DFT results

a vacuum-separated HfO<sub>2</sub> (112) slab containing 8 cation planes and constructed from the tetragonal structure (space group P42/nmc) (indexed on a 3.6 × 3.6 × 5.2 Å cell, with 2 H2O taken up on each face per 36 Å² cell) was studied in one-shot HSE06 on r²SCAN+rVV10 orbitals and geometries (remark: not checked against measurements; it may have no barrier to the lower form; only metastable), where its total energy referenced to the bulk monoclinic (P21/c) crystal and isolated H<sub>2</sub>O molecules at T = 0 K equals 171.6 meV per cation.